First-principles data

DFT-r2SCAN predicts that Al2Sc3N5 (aluminum scandium nitride) (C2/m) (remark: without LO-TO splitting) has a top zone-centre optical mode of 745 cm^-1. HISS predicts that β-cobalt(II) pyroarsenate (C2/m) (at 5 GPa) (remark: without LO-TO splitting) has a top zone-centre optical mode of 1103 cm^-1. DFT-PBEsol predicts that tungsten hemiboride (I4/mcm) ((110) in-plane biaxial strain of -1.5%) (remark: without LO-TO splitting) has a top zone-centre optical mode of 621 cm^-1. DFT-HSE06 gives Heusler YPd2Sn (remark: without LO-TO splitting) a top zone-centre optical mode of 171 cm^-1. DFT-r2SCAN gives Sc2InN3 (scandium indium nitride) (Immm) ((010) in-plane biaxial strain of -0.8%) (remark: without LO-TO splitting) a top zone-centre optical mode of 577 cm^-1. DFT-PBEsol gives RbYS2 (rubidium yttrium sulfide) (R-3m) (at 1 GPa) (remark: without LO-TO splitting) a top zone-centre optical mode of 274 cm^-1. PET-OMAD-S (machine-learned potential) predicts that ZrAuAg2 (I-4m2) (remark: without LO-TO splitting) has a top zone-centre optical mode of 179 cm^-1. DFT-PBEsol predicts that Ga2SbS4 (I4/m) ((001) in-plane biaxial strain of +2.4%) (remark: without LO-TO splitting) has a top zone-centre optical mode of 383 cm^-1. DFT-PBEsol predicts that Ni3Ge (P63/mmc) (+2.4% uniaxial strain along [1-100]) (remark: without LO-TO splitting) has a top zone-centre optical mode of 307 cm^-1. DFT-r2SCAN gives CaAlGa3O7 (calcium aluminum gallium oxide) (P1) ([010] axis strained by +2%, remaining dimensions unchanged) (remark: without LO-TO splitting) a top zone-centre optical mode of 864 cm^-1. rev-vdW-DF2 gives Bi2S2Te (C2/m) (-1.5% uniaxial strain along [100]) (remark: without LO-TO splitting) a top zone-centre optical mode of 235 cm^-1. DFT-HSE06 predicts that the Ti-Mo compound Ti5Mo (Cmmm) (remark: without LO-TO splitting) has a top zone-centre optical mode of 281 cm^-1. DFT-PBEsol predicts that the Hf-Pt-Al compound Hf2Pt3Al (R-3m) (remark: without LO-TO splitting) has a top zone-centre optical mode of 397 cm^-1. PET-OMat-S (machine-learned potential) predicts that HfTiGe4 (hafnium titanium germanide) (Amm2) ((001) in-plane biaxial strain of +1.2%) (remark: without LO-TO splitting) has a top zone-centre optical mode of 237 cm^-1. DFT-PBEsol gives KNa2Au3SbP (R3m) ((0001) in-plane biaxial strain of +1.6%) (remark: without LO-TO splitting) a top zone-centre optical mode of 331 cm^-1. DFT-r2SCAN predicts that GaAlN2 (gallium aluminum nitride) (R-3m) (at 1.5 GPa) (remark: without LO-TO splitting) has a top zone-centre optical mode of 721 cm^-1. DFT-r2SCAN predicts that HfMo2SiC4 (P3m1) (remark: without LO-TO splitting) has a top zone-centre optical mode of 775 cm^-1. PET-MAD-S 1.6 (machine-learned potential) predicts that the Pd-Cd compound PdCd (Pnma) (remark: without LO-TO splitting) has a top zone-centre optical mode of 184 cm^-1. DFT-r2SCAN predicts that In3GaTeS3 (Pm) (remark: without LO-TO splitting) has a top zone-centre optical mode of 336 cm^-1. DFT-PBEsol predicts that Ba2Au4ZnGaIn2 (C222) (remark: without LO-TO splitting) has a top zone-centre optical mode of 157 cm^-1. DFT-PBEsol predicts that PdInSb (palladium indium antimonide) (P3m1) (remark: without LO-TO splitting) has a top zone-centre optical mode of 169 cm^-1. DFT-r2SCAN gives NaScAg2Cl6 (R3) (+1.5% biaxial strain in the (0001) plane) (remark: without LO-TO splitting) a top zone-centre optical mode of 280 cm^-1. SevenNet-0 (machine-learned potential) gives the W-Ag-Ni compound WAgNi4 (F-43m) (remark: without LO-TO splitting) a top zone-centre optical mode of 412 cm^-1. DFT-PBEsol predicts that Ca4S3Se (Pm-3m) (remark: without LO-TO splitting) has a top zone-centre optical mode of 237 cm^-1.